1. Au2HPSe4 in #1: PBEsol+D3(BJ) (remark: doubtful) electron effective mass 0.87 electron masses
2. CdZn5SSe5 in #156: DFT (PBEsol) electron effective mass 0.10 electron masses
3. BeCd2SeTe2 in #44, on the lattice of BeZn2SeTe2: mBJ electron effective mass 0.42 electron masses
4. double perovskite NaLa2TaO6, +4.5% shear strain between [010] and [001]: DFT (PBEsol) (remark: doubtful) electron effective mass 1.75 electron masses
5. MgPb3S3Se in #160: AM05 (remark: doubtful: the gap is so narrow that the bands may be inverted) electron effective mass 0.25 electron masses
6. C10H22MnN4O16P4 in P-1: r2SCAN+rVV10+SOC (remark: doubtful) electron effective mass 7.39 electron masses
7. SrMg3SnN4 in #8: DFT (r2SCAN) electron effective mass 0.21 electron masses
8. C4H5I3O3 in #2, at 6 GPa: r2SCAN+D3(BJ) electron effective mass 0.73 electron masses
9. Nb2MoO8 in #35: SCAN electron effective mass 1.40 electron masses
10. BiPbF7 in #2: hybrid DFT (HSE06) electron effective mass 0.87 electron masses
11. Sn4H8N2S2 in #15, -1% biaxial strain in the (001) plane: r2SCAN+rVV10 electron effective mass 0.67 electron masses
12. CuAlS2 in #84, on the lattice of CuAlSe2: PBEsol+D3 electron effective mass 1.00 electron masses; vs experiment: unstrained CuAlS2 (I-42d): electron mass 0.12 m_e (single crystal, exciton reflectivity analysis)
13. CsCdCoH6 in #149: hybrid DFT (HSE06) (remark: doubtful) electron effective mass 1.00 electron masses
14. C6H4ClN3 in P-1, at 1.5 GPa: r2SCAN+rVV10 electron effective mass 3.08 electron masses
15. CdHg3Zn3S7 in #160: WC electron effective mass 0.07 electron masses
16. LiCuZnHfS4 in P222, +1% uniaxial strain along [010]: hybrid DFT (HSE06) electron effective mass 0.50 electron masses
17. ScAl5B2N8 in P3m1: DFT (r2SCAN) electron effective mass 0.87 electron masses
18. Al5GaP5As in #25, +2.25% shear strain between [001] and [010]: GLLB-SC electron effective mass 0.34 electron masses
19. MgCdZn4O6 in P3m1: DFT (PBEsol) (remark: doubtful: the gap is so narrow that the bands may be inverted) electron effective mass 0.13 electron masses
20. Al4Se4BrClI2 in #1, on the lattice of Al4Te4BrClI2: rev-vdW-DF2 electron effective mass 0.53 electron masses
21. Ge3Cl4Br2 in #164: rev-vdW-DF2 electron effective mass 0.52 electron masses
22. CaBiSe2Br in #12, -0.75% biaxial strain in the (001) plane: DFT (r2SCAN) electron effective mass 0.32 electron masses
23. Sr2CaSe3 in #63, +3.38% shear strain between [001] and [010]: DFT (PBEsol) (remark: doubtful) electron effective mass 0.50 electron masses
24. CaZn2S3 in C2/m: WC (remark: doubtful) electron effective mass 0.46 electron masses